compound & system & theory & remark & result \\
\hline
BuNH2 adsorbed on TiN(111), with a full layer of O in the places of the next N & adsorbed as the whole molecule, 1.08 per square nanometre & r2SCAN+rVV10 & an idealized termination; a bond of the surface opens & shortest adsorbate–surface N–Ti distance 2.13 Å; largest Δr(C–N) upon adsorption 0.045 Å \\
pyridine adsorbed on bare C54-TiSi2(001) & coverage 0.64 per nm², intact & rev-vdW-DF2 & the thin slab distorts; the surface is metastable, as it has a lower form & shortest adsorbate–surface N–Ti distance 2.28 Å \\
adsorption system of NH₂ on hydroxylated TiO₂(001) (anatase), 4.7 terminal OH nm^-2 & adsorbed as the whole molecule, 0.78 per square nanometre & r2SCAN+rVV10 & the real surface's reconstruction is left out & shortest adsorbate–surface N–Ti distance 2.23 Å; largest Δr(N–H) upon adsorption -0.005 Å \\
SiH(NMe2)3 adsorbed on bare Ti(0001) & adsorbed as the whole molecule, 0.84 per square nanometre & rev-vdW-DF2 & the program warned about an electronic state; at best metastable, as a reacted form is lower in r2SCAN+rVV10 & shortest adsorbate–surface N–Ti distance 2.27 Å \\